First-principles data

HSE06 gives BaPtF6 (No. 148) a calculated band gap of 4.94 eV.